Calculated properties

crystal	space group	system	method	remark	result
CaMg2N2	P-3m1	N self-interstitial	r2SCAN with HSE06 band edges	-	emission FWHM at 300 K for electron capture in charge state +1 0.76 eV
beta-Si3N4	-	Na atom occupying a Si lattice site	r2SCAN with HSE06 band edges	-	emission FWHM at 300 K for electron capture in charge state -2 0.69 eV
WSeS	P-6m2	F atom occupying a S lattice site	r2SCAN+rVV10 with HSE06 band edges	-	emission FWHM at 300 K for electron capture in charge state +1 0.36 eV
alpha-La2S3	-	Mg atom occupying a La lattice site, site 4c at 0.26 0.25 0.96	r2SCAN+rVV10 with HSE06 band edges	-	emission FWHM at 300 K for electron capture in charge state 0 0.37 eV
Mg2(SeO3)F2	Pnma	interstitial Mg	r2SCAN with HSE06 band edges	further charges may be stable	FWHM at 300 K of the luminescence from hole capture by a centre of charge +1 0.89 eV
ordered In0.25Al0.75As	P-43m	As self-interstitial	r2SCAN with HSE06 band edges	further charges may be stable	FWHM at 300 K of the luminescence from hole capture by a centre of charge -1 0.26 eV
Rb3Ac2BiS6	C2/m	Ni atom occupying a Bi lattice site	r2SCAN+rVV10 with HSE06 band edges	-	FWHM at 300 K of the luminescence from hole capture by a centre of charge -2 0.46 eV
SrBiO2Br	Cmcm	F atom occupying an O lattice site	r2SCAN with HSE06 band edges	further charges may be stable	FWHM at 300 K of the luminescence from hole capture by a centre of charge 0 0.65 eV
Rb2ThF6	P-62m	Y atom occupying a Th lattice site	r2SCAN with HSE06 band edges	further charges may be stable	emission FWHM at 300 K for electron capture in charge state 0 0.98 eV
CaV2O6	C2/m	H interstitial	r2SCAN with HSE06 band edges	-	FWHM at 300 K of the luminescence from hole capture by a centre of charge 0 0.69 eV
Tb3CuSnS7	P63	Ni atom occupying a Sn lattice site	r2SCAN with HSE06 band edges	further charges may be stable	emission FWHM at 300 K for electron capture in charge state -1 0.35 eV
CsCuS4	P212121	H interstitial	r2SCAN+rVV10 with HSE06 band edges	-	emission FWHM at 300 K for electron capture in charge state 0 0.28 eV
YAlTeO6	P-31c	vacancy on the Al sublattice	r2SCAN with HSE06 band edges	-	emission FWHM at 300 K for electron capture in charge state -2 0.75 eV
Ca4GeN4	P21/c	vacancy on the N sublattice, site 4e at 0.09 0.75 0.51	r2SCAN with HSE06 band edges	further charges may be stable	emission FWHM at 300 K for electron capture in charge state +2 0.47 eV
ordered Sc0.5Al0.5N	Pmc21	O atom occupying a N lattice site, site 2b at 0.5 0.36 0.1	r2SCAN with HSE06 band edges	-	FWHM at 300 K of the luminescence from hole capture by a centre of charge 0 0.56 eV
β-Ca2SiO4	P21/c	Al atom occupying a Si lattice site	r2SCAN with HSE06 band edges	-	emission FWHM at 300 K for electron capture in charge state 0 0.82 eV